Crystal, Functional, Remark, E_segr from a like site at 4.3 Å depth to this site (negative if exothermic) [eV]
substitutional Mg at the Ni site 1.4 Å below the Al-terminated NiAl(100) surface, r²SCAN+rVV10 on rescaled rev-vdW-DF2 geometries, the same calculation in rev-vdW-DF2 missed its lab check on pure metals, -0.16